First-principles data

TiN(001)/a-ZrO2/TiN(001) sandwich structure, int. 2 by LAK (remark: one small model of the interface; the same calculation in HSE06 failed its lab check) → Φ_Bn = E_C(oxide) − E_F(metal) 0.59 eV
amorphous HfO2 sandwiched between TiN(111) electrodes, with extra oxygen at an areal density of 5.2 atoms/nm², int. 2 by HSE (remark: one small model of the interface; run without spin; this method failed its lab check) → Φ_Bn = E_C(oxide) − E_F(metal) 0.88 eV